Simulation summary

4H-carborundum, point defect Hg_Si, 4H polytype, charge -1, spin 1/2, on the hexagonal site of Si, about C1 symmetry, nucleus: Si with 4 C at 1.84 to 1.90 Å, 1.84 Å from the atom with the most spin, mean of 2 alike
functional: PBEsol on HSE06 geometries
net spin on the atom (in its Voronoi cell): 0.005 electrons

bixbyite yttrium sesquioxide, point defect Cu_Y, charge +2, spin 1, on the Y site with 6 O at a mean 2.28 Å, about C1 symmetry, nucleus: Cu with 4 O at 1.85 to 1.90 Å, part of the defect, 3.05 Å from the atom with the most spin
functional: PBEsol on HSE06 geometries
remark: a lower, rearranged state exists
net spin on the atom (in its Voronoi cell): 0.047 electrons